First-principles data

When cubic LaAg3Ti4O12 in Im-3 is calculated with r²SCAN, the imaginary part of the interband dielectric function at 0.5 eV is 0.01, the imaginary part of the interband dielectric function at 0.75 eV is 0.00, the imaginary part of the interband dielectric function at 1 eV is 0.13, the imaginary part of the interband dielectric function at 1.25 eV is 1.2, the imaginary part of the interband dielectric function at 1.5 eV is 1.9 and the imaginary part of the interband dielectric function at 2 eV is 5.3.

When the 99Ru Mössbauer effect in orthorhombic LaRu2AsN in Cmcm is calculated with r²SCAN, the Ru isomer shift δ (vs. Ru metal) is -0.45 mm/s, the Ru Mössbauer quadrupole coupling constant e²qQ is 0.26 mm/s, the principal component of the electric field gradient at the ruthenium site is 3.36 ×10²¹ V/m² and the ruthenium electric field gradient (EFG) asymmetry parameter is 0.16.

When half-Heusler HoNiSb is calculated with r²SCAN, the stiffness matrix element C11 is 212 GPa, the stiffness matrix element C12 is 47.1 GPa and the stiffness matrix element C44 is 55.3 GPa.

When orthorhombic Ga3Al5 in Cmmm is calculated with r²SCAN, the g(EF) is 0.37 per eV per atom.

We ran r2SCAN+U on Gd5Mo2O12 in P1 and found that its computed slope of the minimum direct gap vs. ln(V/V0) is 3.23 eV, its d ln M/d ln V is 0.33 and its bulk modulus B is 150 GPa.

We ran r2SCAN+rVV10 on monoclinic C10H8N2O2 in C2/c and found that its electron density-of-states effective mass is 11 m₀, its effective density of states in the conduction band at 300 K is 9.2e+20 cm^-3, its CB1–CB2 separation is 0.00 eV, its hole effective mass mp* is 8.4 m₀, its valence-band density-of-states effective mass is 14 m₀ and its NV (300 K) is 1.3e+21 cm^-3.

We ran r²SCAN on Ta2RhSi2 in C2/m and found that its g(EF) is 0.31 per eV per atom.

We ran r2SCAN+rVV10 on TlRuBrCl6 in P1 and found that its conduction-band effective mass is 8.60 m₀.